Computed values

triclinic Mg2Hf5O12 (P-1) by DFT-r2SCAN -> net magnetization 0.00 μB per atom
tetragonal KLaF4 (P4/mmm) by r2SCANh -> computed direct gap Eg^dir 8.80 eV, crystallographic density Dx 4.12 g/cm^3, E_hull (compound itself excluded from the hull) 19 meV atom⁻¹